First-principles data

We ran anisotropic Eliashberg theory in PBEsol on Mo$_2$CuBe$_3$ intermetallic [R$\bar{3}$m] and found that its superconducting transition temperature from anisotropic Eliashberg theory is 0.7 K.